Formula & Space group & System & Functional & Result \\
\hline
W3Au & Pm-3n & +1.6% uniaxial strain along [111] & r²SCAN & lattice parameter a 5.047 angstrom; ρ_calc 19.34 g/cm³; mean nearest-neighbor separation 2.598 angstrom; min. Au–1NN distance 2.819 angstrom; largest Au–ligand distance in the first coordination shell 2.824 angstrom; ⟨ε_⊥⟩ -0.668 % \\
C8H6N2O2Te4 & No. 2 & - & rVV10 & DOS within ~0.4 eV of E_F 0.104 states/eV per atom \\
ZnMoF6 & No. 148 & - & PBEsol & lattice parameter a 5.153 angstrom; c 13.93 angstrom; ρ_calc 4.283 g/cm³; mean nearest-neighbor separation 1.963 angstrom \\
Ni4Pt4Cu & No. 139 & - & PBEsol & DOS within ~0.2 eV of E_F 1.635 states/eV per atom; spin polarization near the Fermi level -52.36 %; maximum local spin moment 0.632 μ_B \\